Q: What does DFT-PBEsol give for L12-ordered AgCu3 (at the lattice parameters of PdCu3) (remark: doubtful)?
A: The mean Fermi velocity is 8.905 10⁵ m/s.

Task: estimate the BEEF-vdW result for MgCdZn2 (I4/mmm, no. 139) (remark: doubtful).
Answer: mean Fermi velocity 11.53 10⁵ m/s

Q: What does DFT-r2SCAN give for Sc2IrSn (P4/mmm, no. 123) (remark: doubtful)?
A: The mean Fermi velocity is 3.922 10⁵ m/s.

Task: estimate the SCAN result for AsCu3 (Pm-3m, no. 221) (at p = 3 GPa) (remark: doubtful).
Answer: mean Fermi velocity 9.888 10⁵ m/s

Task: estimate the DFT-HSE06 result for SrZrPt2 (P4/mmm, no. 123) (remark: doubtful).
Answer: mean Fermi velocity 5.332 10⁵ m/s

Q: What does DFT-PBEsol give for 1T-cobalt ditelluride (remark: doubtful)?
A: The mean Fermi velocity is 5.857 10⁵ m/s.

Task: estimate the AM05 result for CaLa3 (P-6m2, no. 187) (at the lattice parameters of CaY3) (remark: doubtful).
Answer: mean Fermi velocity 2.006 10⁵ m/s

Task: estimate the DFT-r2SCAN result for Y2AuIn (P4/mmm) (remark: doubtful).
Answer: mean Fermi velocity 5.133 10⁵ m/s

Task: estimate the r2SCAN+SOC result for CuZn2Si (Pmm2) (on the lattice of CuZn2Al) (remark: doubtful).
Answer: mean Fermi velocity 8.685 10⁵ m/s

Task: estimate the SG4 result for Ag2InGa (P4/mmm, no. 123) (at the lattice parameters of Mg2InGa) (remark: doubtful).
Answer: mean Fermi velocity 10.14 10⁵ m/s

Task: estimate the DFT (LDA) result for Ag2CuIn (I4/mmm, no. 139) (remark: doubtful).
Answer: mean Fermi velocity 11.42 10⁵ m/s

Q: What does DFT-HSE06 give for RuRh3 (Pmmm, no. 47) (remark: doubtful)?
A: The mean Fermi velocity is 6.276 10⁵ m/s.

Q: What does vdW-DF3-opt2 give for Au2Sn (I4/mmm, no. 139) (remark: doubtful)?
A: The mean Fermi velocity is 10.85 10⁵ m/s.

Q: What does WC give for La2TeS (R3m, no. 160)?
A: The mean Fermi velocity is 2.872 10⁵ m/s.

Q: What does DFT-r2SCAN give for ZrGa2Ge (P4/mmm, no. 123) (remark: doubtful)?
A: The mean Fermi velocity is 7.490 10⁵ m/s and the resistivity times mean free path, ρλ (along c) is 10.72 10⁻¹⁶ Ω m².

Q: What does DFT-HSE06 give for PdNiAuIn (Pmmm) (-3% biaxial strain in the (001) plane) (remark: doubtful)?
A: The mean Fermi velocity is 6.923 10⁵ m/s.

Task: estimate the MS2 result for metallic rhodium (P6_3/mmc, no. 194) (remark: doubtful).
Answer: mean Fermi velocity 4.289 10⁵ m/s

Task: estimate the LDA (VWN) result for ZrZnAl2 (P4/mmm, no. 123) (at the lattice parameters of ZrAuAl2) (remark: doubtful).
Answer: mean Fermi velocity 7.790 10⁵ m/s

Task: estimate the DFT-PBEsol result for AlGa (P-6m2, no. 187) (remark: doubtful).
Answer: mean Fermi velocity 14.82 10⁵ m/s

Task: estimate the r2SCAN+SOC result for SrPtAuZn (R3m, no. 160) (at the lattice parameters of SrPtCuZn) (remark: doubtful).
Answer: mean Fermi velocity 6.798 10⁵ m/s

Q: What does DFT-HSE06 give for ScZnGaSi (Pmmm, no. 47) (at the lattice parameters of ScZnGaAl) (remark: doubtful)?
A: The mean Fermi velocity is 6.916 10⁵ m/s.

Task: estimate the DFT-HSE06 result for Ti3Sn (Pm-3m, no. 221) (+1% axial strain along [111] at fixed cross-section) (remark: doubtful).
Answer: mean Fermi velocity 2.226 10⁵ m/s

Q: What does DFT (LDA) give for kotulskite (PdTe) (P63/mmc) (+2.4% uniaxial strain along [1-100], other dimensions held) (remark: doubtful)?
A: The mean Fermi velocity is 5.851 10⁵ m/s.

Task: estimate the rMS-RPBEl result for Y2NiMg (P4/mmm, no. 123) (remark: doubtful).
Answer: mean Fermi velocity 3.890 10⁵ m/s